Computed values

a single Sn adatom at a close-packed step of Ag(100)
functional: transition-state theory on PBEsol with r²SCAN+rVV10's prefactor
remark: the same calculation in r2SCAN+rVV10 missed its lab check on barriers
Γ$_{hop}$ per path on the terrace at 25 °C: 33 s⁻¹
Γ$_{hop}$ per path on the terrace at 100 °C: 5000 s⁻¹
Γ$_{hop}$ per path on the terrace at 250 °C: 1.5e+06 s⁻¹
Γ$_{hop}$ per path on the terrace at 400 °C: 3.6e+07 s⁻¹

isolated Bi adatom at the B-type step (triangular microfacet) on Hf(0001)
functional: transition-state theory on PBEsol
remark: the same calculation in r2SCAN+rVV10 missed its lab check on barriers; only a scale, as the barrier is under 3 kT
Γ$_{hop}$ per path on the terrace at 250 °C: 8.8e+10 s⁻¹
Γ$_{hop}$ per path on the terrace at 400 °C: 1.5e+11 s⁻¹

isolated Mn adatom at the B-type step (triangular microfacet) on Pd(111)
functional: transition-state theory on PBEsol
remark: the same calculation in r2SCAN+rVV10 missed its lab check on barriers; only a scale, as the barrier is under 3 kT
Γ$_{hop}$ per path on the terrace at 250 °C: 2.2e+11 s⁻¹
Γ$_{hop}$ per path on the terrace at 400 °C: 3.7e+11 s⁻¹

single Co adatom at an A step (with a square microfacet) of Ir(111)
functional: transition-state theory on r²SCAN+rVV10
remark: this method missed its lab check on barriers
Γ$_{hop}$ per path on the terrace at 25 °C: 1.7e+09 s⁻¹
Γ$_{hop}$ per path on the terrace at 100 °C: 7.3e+09 s⁻¹
Γ$_{hop}$ per path on the terrace at 250 °C: 3.8e+10 s⁻¹
Γ$_{hop}$ per path on the terrace at 400 °C: 9.6e+10 s⁻¹

isolated Sn adatom at the B-type step (triangular microfacet) on Ti(0001)
functional: transition-state theory on PBEsol
remark: the same calculation in r2SCAN+rVV10 missed its lab check on barriers; the adatom is metastable, as it's lower once it enters or rearranges the surface; the program warned about an electronic state
Γ$_{hop}$ per path on the terrace at 25 °C: 1.2e+10 s⁻¹
Γ$_{hop}$ per path on the terrace at 100 °C: 3.2e+10 s⁻¹

isolated Mn adatom at the B-type step (triangular microfacet) on Os(0001)
functional: transition-state theory on RPBE with r²SCAN+rVV10's prefactor
remark: the same calculation in r2SCAN+rVV10 missed its lab check on barriers
Γ$_{hop}$ per path on the terrace at 25 °C: 7.4e+08 s⁻¹
Γ$_{hop}$ per path on the terrace at 100 °C: 3.8e+09 s⁻¹
Γ$_{hop}$ per path on the terrace at 250 °C: 2.4e+10 s⁻¹
Γ$_{hop}$ per path on the terrace at 400 °C: 6.7e+10 s⁻¹

isolated Ti adatom at the B-type step (triangular microfacet) on Au(111)
functional: transition-state theory on RPBE with r²SCAN+rVV10's prefactor
remark: the same calculation in r2SCAN+rVV10 missed its lab check on barriers; the adatom is metastable, as it's lower once it enters or rearranges the surface; only a scale, as the barrier is under 3 kT
Γ$_{hop}$ per path on the terrace at 250 °C: 2.1e+11 s⁻¹
Γ$_{hop}$ per path on the terrace at 400 °C: 3.8e+11 s⁻¹